[DD-PBE0 on HSE06 geometries] β-Si3N4, Ir atom occupying a Si lattice site, charge -1, spin 1, about Cs symmetry, nucleus: Si with 4 N at 1.66 to 1.75 Å, 3.06 Å from the atom with the most spin, mean of 2 alike (remark: the ground state is unsure): spin-up minus spin-down electron count in the atom's Voronoi cell = 0.017 electrons
[HSE06-D3(BJ)//r2SCAN+rVV10 with a CCSD(T) cluster correction] H-terminated 4H-SiC(0001) (one H per surface Si atom), etch step (*C)3Si• + CCl4(g) → (*C)3SiCl + CCl3(g) (the dangling bond taking Cl from CCl4), 0.98 nm² cell (remark: this method missed its lab check on barriers; no saddle was found; on the hexagonally stacked one of this polytype's two terraces; semilocal DFT tends to lower or remove radicals' barriers): overall reaction barrier, taken as the greatest climb from any state to a later one on the energy profile including desorption = 0.35 eV
[TASK on r2SCAN geometries] α-Ga2O3 (R-3c) with 1.56 % of the Ga atoms substituted by Al, i.e. 6.5×10²⁰ Al per cm³, periodic array of neutral dopants, at the undoped r2SCAN lattice, no spin-orbit coupling (remark: not checked against measurements): ΔE_VBM (doped minus undoped, host cores aligned) = 0.005 eV, Bloch spectral weight of the VB edge = 99 %, projection of the VBM state onto Al = 0.0 %, ΔE_C on doping (host-core aligned) = 0.021 eV, spectral weight retained by the conduction band edge = 100 %, projection of the CBM state onto Al = 0.2 %
[optB86b-vdW on r2SCAN geometries] TiSi (space group Pnma, no. 62), vacancy-assisted Au migration, on Si's site, paired with a vacancy of Si, axes b < c < a (remark: the same calculation in r2SCAN missed its lab check): diffusion activation energy at constant vacancy concentration = 2.83 eV
[r2SCAN on a learned potential's geometries] an extra O atom in amorphous Ni50Zr50, mean over cells (remark: a learned potential made the glass): average hop length on the easiest percolating route = 1.5 Å
[RPBE//r2SCAN+rVV10] α-cristobalite SiO2(101) with 4.9 single silanols per nm², etch step F2(g) → F (near the surface, with no covalent bond to it) + F (on the site's own Si), with none of the surface's bonds parted, where F isn't free, but shares its unpaired electron with O, 2.1 Å away (the first reaction of F2 near the Si-O back bond of (*O)3SiF), 1.63 nm² cell (remark: not checked against measurements): adsorption energy before reaction (negative if bound) = 0.01 eV
[HSE06 on r2SCAN geometries] amorphous ternary oxide containing gallium and zinc in a mole ratio of 1 to 2, O atom (bonded to 2 Ga and 1 Zn; 3.29 Å from the defect) at an O vacancy (charge +2; the missing O was bonded to 1 Ga and 3 Zn; nearest metals Zn at 2.3 Å, Zn at 2.8 Å, Zn at 3.3 Å, Zn at 3.3 Å and Zn at 3.6 Å) (remark: such values missed their lab check; a learned potential made the glass; includes a lasting rearrangement of the glass): nuclear quadrupole coupling constant C_Q of ¹⁷O = 4.39 MHz
[HSE06 ΔSCF on r2SCAN+rVV10 geometries] bare monoclinic HfO2(001), F atom (bonded to Mo, and to 2 Hf of the surface) of intact adsorbed MoF6, coverage 0.95 per nm² (remark: not checked against measurements; the surface is metastable, as it has a lower form; partly dissociated, with a bond stretched by over 18%; at best metastable, as a reacted form is lower; a bond of the surface opens): chemical shift ΔE_b of the fluorine 1s binding energy relative to fluorine bonded to molybdenum in MoF6 vapour = -2.20 eV
[r2SCAN ΔSCF on r2SCAN+rVV10 geometries] Cu(100) (clean surface), C atom (bonded to 3 C and Ru) of intact adsorbed Ru(EtCp)2, coverage 0.99 per nm² (remark: its lab check passed, but had no case like this; partly dissociated, with a bond stretched by over 18%): BE(C 1s) relative to the Fermi edge with single-line experimental calibration = 284.92 eV
[ωB97M-V/SMD//B3LYP-D4] the aqueous cleavage of the Ge-Si bond of Ge(SiH3)(OH)2-SiH3 (a cluster model of SiGe) by OH⁻, 4 further explicit waters, etchant at 1 mol/L, associative path (remark: this method missed its lab check; the change with temperature is unreliable; ωB97M-V's barriers for Ge and SiGe are far above those from measured etch rates): Gibbs free energy barrier at 80 °C (largest rise from the reactants or any preceding minimum) = 81.6 kJ mol⁻¹, log₁₀(k_TST/s⁻¹) per bond (80 °C, [etchant] = 1 M) = 0.8
[r²SCAN] amorphous In-Ga-Zn oxide (In:Ga:Zn = 1:3:6), O atom (bonded to 1 Ga and 2 Zn; 2.71 Å from the defect) at an O vacancy holding two H (charge 0; as two H on metals; the missing O was bonded to 2 Ga and 1 Zn; nearest metals Ga at 1.8 Å, Ga at 1.9 Å, Zn at 2.5 Å, Ga at 2.6 Å and Zn at 3.2 Å) (remark: such values missed their lab check; a learned potential made the glass): nuclear quadrupole coupling constant C_Q of ¹⁷O = 3.71 MHz, EFG asymmetry parameter η = 0.34
[detailed balance with unit sticking on r2SCAN+rVV10//rev-vdW-DF2] CH3C(CH2)OH adsorbed on Ir(100) (remark: the same calculation in rev-vdW-DF2 missed its lab check on binding energies): base-10 logarithm of the desorption rate constant in s⁻¹ at 200 °C = -4.1, base-10 logarithm of the desorption rate constant in s⁻¹ at 300 °C = -0.2, base-10 logarithm of the desorption rate constant in s⁻¹ at 400 °C = 2.5
[harmonic transition-state theory on r2SCAN+rVV10//rev-vdW-DF2] HCOOH* dissociation to HCO* + OH* on Rh(211) with 1.7 acac/nm² preadsorbed, 1.78 nm² cell, acac: acetylacetonate (remark: the same calculation in rev-vdW-DF2 missed its lab check on clean surfaces' barriers; the slab's lower magnetic state isn't used): lg(k_fwd/s⁻¹) at 200 °C = 7.3, lg(k_fwd/s⁻¹) at 300 °C = 8.1, lg(k_fwd/s⁻¹) at 400 °C = 8.7, log10(k_rev/s⁻¹) at 300 °C, per site at unit coverages = 2.2
[HSE06 on r2SCAN geometries] amorphous In-Ga-Zn oxide (In:Ga:Zn = 5:1:6), O atom (bonded to 2 In and 2 Zn; 2.76 Å from the defect) at interstitial H (charge +1; as a hydroxyl; nearest metals Zn at 2.4 Å, In at 2.5 Å, In at 2.6 Å, In at 2.7 Å and In at 3.0 Å) (remark: such values missed their lab check; a learned potential made the glass; the structure isn't a minimum in HSE06): nuclear quadrupole coupling constant C_Q of ¹⁷O = -2.01 MHz
[TASK] O vacancy with added S near the interface of amorphous Al2O3 on β-Ga2O3(-201), 1.1 Å into the β-Ga2O3 from interface 1 (remark: one site in one model; shallow levels aren't counted): stable charge state at E_F = VBM of β-Ga2O3 = 2 e, thermodynamically stable charge state with Fermi level at the conduction band edge of β-Ga2O3 = 0.00 e
[ωB97X-D3(BJ)] gaseous P(SiMe3)Cl2, name: dichloro(trimethylsilyl)phosphine: zero-point energy = 3.168 eV
[PBEsol on HSE06 geometries] wurtzite GaN (space group P63mc, no. 186), P–P complex (P_N–P_N), charge +1, spin 1/2, about Cs symmetry, nucleus: Ga with 2 N at 1.87 Å and 2 P at 2.23 Å, 2.23 Å from the atom with the most spin (remark: this charge is never the stable one): spin-up minus spin-down electron count in the atom's Voronoi cell = 0.045 electrons
[r²SCAN] substitutional Mo on Al sites at the (112)[1-10] symmetric tilt grain boundary of θ-phase CuAl2, substituting on the most open Al site, one solute atom per 0.83 nm² (remark: not checked against measurements): solute segregation energy, referenced to a substitutional site in bulk CuAl2 (negative values favour segregation) = -0.16 eV
[r2SCAN+rVV10] antiparallel CdI2-type ZnI2 bilayer sliding from AbC AcB to AbC BaC stacking, sites lettered from the bottom, anions in capitals (remark: not checked against measurements; rough, as the fitted sliding curve is poor): barrier height along the sliding path = 13.86 meV per unit cell, areal sliding energy barrier = 0.983 meV/Å²
[LDA] (Sr, Nb) co-doped monoclinic Hf0.5Zr0.5O2 (P21/c) with 6.25% Sr and 12.5% Nb on the cation sites, stress-free, one quasi-random Hf13Zr13Nb4Sr2O64 cell (remark: not checked against measurements): ⟨ε_∞⟩ = 5.31
[r2SCAN+rVV10] bare W(110), surface W atom (bonded to 10 W, and to C of the adsorbate; level with the adsorbate-free surface's top heavy atom; one of 2 alike) beside intact adsorbed benzaldehyde, coverage 0.88 per nm²: minimum bond distance r_min(W–W) = 2.68 Å, W-W bond length (max) = 3.17 Å, distance from surface W to the bonded C atom of the adsorbate = 2.49 Å
[ωB97X-D3(BJ)] gas-phase oxidative addition Rh(MeCp) + SiHCl3 → RhH(SiCl3)(MeCp) (remark: an atom bridges the metal and another atom in the product): ΔS_rxn at 298 K and 1 bar = -188.3 J/(mol K), vibrational zero-point term in Δ_rH = 5.4 kJ mol⁻¹
[ωB97M-V/C-PCM//B3LYP-D4] oxidation of the In–P bond in the InP cluster model In(OH)2(H2O)-PH2 by H2O2 in aqueous solution, 2 further explicit waters, etchant at 1 mol/L, multistep oxidation (remark: this method missed its lab check; no saddle was found, so a constrained structure stands in for it; includes the metal's uptake of water; the metal may hold too few waters): ΔG‡(TS2) with respect to the separated reactants for In–O bond formation at 25 °C = -303.4 kJ mol⁻¹
[RPBE//rev-vdW-DF2] the reaction Mo(N(CH3)2)4* → Mo(CH3NCH2)(N(CH3)2)3* + H* on Mo(110) precovered with 14.3 Zn per nm², 1.75 nm² cell (remark: the barrier may be too high, as the path starts above the reactants' lowest state): E_a from the adsorbed reactant = 3.18 eV, apparent activation energy relative to the gas-phase reactant = 3.06 eV
[r²SCAN] diamond-cubic Ge (space group Fd-3m, no. 227), Er substitutional, charge +1, Er relaxed off the site (remark: rough, as its electronic state depends on the k-points; sensitive to a small gap between the defect's levels; its structure depends on the supercell's size): on-site IFC of Er (softest axis) = 4.3 eV/Å², middle eigenvalue of the on-site force-constant matrix of Er = 6.6 eV/Å², Er self-force constant along the stiffest principal axis = 14.2 eV/Å²
[G0W0@ωB97X-D3(BJ)//ωB97X-D3(BJ)] gaseous AlF2Br, name: bromodifluoroaluminium (remark: not checked against measurements): binding energy of occupied level 2, counted from the highest, with levels of like energy grouped = 13.7 eV, binding energy of occupied level 3, counted from the highest, with levels of like energy grouped = 15.6 eV, binding energy of occupied level 4, counted from the highest, with levels of like energy grouped = 16.1 eV, binding energy of occupied level 5, counted from the highest, with levels of like energy grouped = 16.8 eV, binding energy of occupied level 6, counted from the highest, with levels of like energy grouped = 17.8 eV, binding energy of occupied level 7, counted from the highest, with levels of like energy grouped = 24.8 eV
[optB88-vdW//rev-vdW-DF2] the reaction Co(tmeda)Cl2* → Co(CH3N(CH2)CH2CH2N(CH3)CH3)Cl2* + H* on Si-terminated CoSi2(111) precovered with 5.4 CH3 per nm², 1.49 nm² cell, tmeda: tetramethylethylenediamine (remark: the same calculation in rev-vdW-DF2 missed its lab check on clean surfaces' barriers; the surface itself rearranges): E_a from the adsorbed reactant = 1.37 eV, change in transition-state energy from the clean surface, with both energies relative to the gas = 0.06 eV
[r2SCAN ΔSCF on r2SCAN+rVV10 geometries] hydroxylated β-Ga2O3(010), with 5.8 terminal OH and 5.8 bridging OH per nm², W atom (in F5W; bonded to 5 F, and to O of the surface) of the adsorbed product of the step O-H* + WF6 → O-WF5* + HF, coverage 0.73 per nm² (remark: its lab check passed, but had no case like this; its calibration, in a metal, may not carry over; the product may have lower forms; less sure, as electrons probably drifted into a level that the hole pulls down; functionals disagree widely; less sure for a transition metal in a compound): W 4f7/2 BE (vs. E_vac of the adsorbate-free surface, one-point calibration to experiment) = 42.44 eV
[ωB97M-V//ωB97X-D3(BJ)] the gas-phase protolysis Si(CH3)(NH2)3 + NH3 → Si(NH2)4 + CH4: Eckart-barrier tunneling enhancement factor at the highest saddle point at 100 °C = 2.3, Eckart-barrier tunneling enhancement factor at the highest saddle point at 200 °C = 1.6, Eckart-barrier tunneling enhancement factor at the highest saddle point at 300 °C = 1.4, Eckart-barrier tunneling enhancement factor at the highest saddle point at 400 °C = 1.3
[rev-vdW-DF2] CH2 adsorbed on a Ru(0001) slab already carrying 3.1 Me-amd per nm², 1.59 nm² cell, Me-amd: N,N'-dimethylacetamidinate (remark: this method missed its lab check on clean surfaces): formation energy relative to CH4(g) and H2(g) = 0.63 eV
[r²SCAN] AlAs (space group F-43m, no. 216), in biaxial tension in (111), equal strains in the plane, free along its normal: lowest Christoffel eigenvalue ρv² over all propagation directions (16% biaxial strain) = 17.3 GPa
[r2SCAN-D4//ωB97X-D3(BJ)] reactant complex of the gas-phase abstraction Cu(Me-amd) + NH2 → Cu(CH3NC(CH2)NCH3) + NH3, doublet; Me-amd: N,N'-dimethylacetamidinate (remark: not checked against measurements): enthalpy relative to the separated reactants at 298 K = -270.9 kJ mol⁻¹